DFT results

| formula | space group | system | method | remark | result |
|---|---|---|---|---|---|
| reaction IrCp(CO)2* → Ir(cyclo[CCHCHCHCH])(CO)2* + H* on Ir(111) precovered with 3.7 NH per nm² | - | 1.61 nm² cell | harmonic transition-state theory on optB88-vdW//rev-vdW-DF2 | the same calculation in rev-vdW-DF2 missed its lab check on clean surfaces' barriers; the layer has a lower arrangement that the search missed; the layer rearranges into a higher form than its reference, and a lower one may exist; the search may have missed a lower arrangement of the layer; may be too fast, as any rise to the separated fragments isn't counted | log10 of the unblocked reaction probability per gas-surface encounter at 300 °C (no blocking by the layer) 0.0 |
| three-coordinate Ge site (all three neighbors Si) close to the interface in SiO2-covered unstrained Si0.75Ge0.25(001) | - | 0.5 Å into the Si0.75Ge0.25 from interface 2, total charge +1, reaction: Ge-H + H on an anion → bare Ge + H2 | r2SCAN meta-GGA | one path at one site in one model; may include a change elsewhere in the stack; the same calculation in HSE06 missed its lab check | forward energy barrier 0.52 eV; activation energy of the reverse reaction 0.23 eV; energy of reaction (final minus initial state) 0.30 eV |
| tantalum hemicarbide (Ta2C) | P-3m1, #164 | B in an interstitial position (B_i), under 1 bar each of B2H6 and H2, if no compound forms | r²SCAN+rVV10 on rescaled r²SCAN geometries | not checked against measurements; beyond the dilute limit, so only a formal value | base-10 logarithm of the solid solubility of boron at 100 °C in atoms per matrix atom 2.9; base-10 logarithm of the solid solubility of boron at 400 °C in atoms per matrix atom 3.8; base-10 logarithm of the solid solubility of boron at 800 °C in atoms per matrix atom 4.4 |
| Si–N bond-breaking reaction between H2PO4⁻ and a cluster mimicking silicon nitride (Si(NHSiH3)2(NH2)-NHSiH3) under aqueous conditions | - | 3 further explicit waters, etchant at 1 mol/L, associative path | r²SCAN-D4/SMD//B3LYP-D4 | this method missed its lab check | product-complex free energy at 25 °C, referenced to the free reactants -26.2 kJ/mol |